cubic diamond (C), Ge$_{\mathrm{C}}$ center, neutral by PBEsol => interatomic separation r(Ge-C) for the 4 C atoms closest to Ge 1.78 Å, spring constant along the Ge–C axis for each of the 4 nearest C atoms 30.2 eV/Å²